{"compound": "As2 Ga2 In1 P1", "space_group": "I-4m2", "method": "PET-OMat-S (machine-learned potential)", "lowest zone-centre optic mode frequency (negative when imaginary) [cm-1]": 56.14}
{"compound": "MgZn intermetallic", "space_group": "P-6m2", "system": "(0001) biaxial strain, ε_∥ = +1.5%, ε_⊥ = 0", "method": "PBEsol", "lowest zone-centre optic mode frequency (negative when imaginary) [cm-1]": 160.2}
{"compound": "cubic LaAlO3", "space_group": "Pm-3m", "system": "+2% biaxial strain in the (111) plane", "method": "PET-OMat-S (machine-learned potential)", "lowest zone-centre optic mode frequency (negative when imaginary) [cm-1]": 97.30}
{"compound": "TaNbSe8 (tantalum niobium selenide)", "space_group": "P422", "method": "PET-MAD-S 1.6 (machine-learned potential)", "lowest zone-centre optic mode frequency (negative when imaginary) [cm-1]": 75.02}
{"compound": "ThIrIn intermetallic", "space_group": "P-62m", "method": "PBEsol", "lowest zone-centre optic mode frequency (negative when imaginary) [cm-1]": 74.00}
{"compound": "cubic PbMoO3", "system": "at 4 gigapascals", "method": "PBE", "lowest zone-centre optic mode frequency (negative when imaginary) [cm-1]": 76.01}
{"compound": "hexagonal molybdenum phosphide", "system": "(10-10)-plane biaxial strain: -3%", "method": "PBE", "lowest zone-centre optic mode frequency (negative when imaginary) [cm-1]": 416.6}
{"compound": "Na2LiF3 (sodium lithium fluoride)", "space_group": "P-3m1", "method": "PET-OMAD-S (machine-learned potential)", "lowest zone-centre optic mode frequency (negative when imaginary) [cm-1]": 126.7}
{"compound": "C1 N3 Ti4", "space_group": "Pm-3m", "method": "PBEsol", "lowest zone-centre optic mode frequency (negative when imaginary) [cm-1]": 279.5}
{"compound": "L10 NiFe", "system": "at 3 gigapascals", "method": "PET-OMat-S (machine-learned potential)", "lowest zone-centre optic mode frequency (negative when imaginary) [cm-1]": 210.2}
{"compound": "ScAlN2 (scandium aluminum nitride)", "space_group": "P3m1", "system": "at 20 gigapascals", "method": "PBE", "lowest zone-centre optic mode frequency (negative when imaginary) [cm-1]": 149.7, "mean high-frequency relative permittivity": 6.108, "long-wavelength index of refraction (isotropic average)": 2.471, "n_e − n_o": 0.130}
{"compound": "Mg2ZrSnO6 (magnesium zirconium tin oxide)", "space_group": "Fm-3m", "method": "PBE", "lowest zone-centre optic mode frequency (negative when imaginary) [cm-1]": -299.1}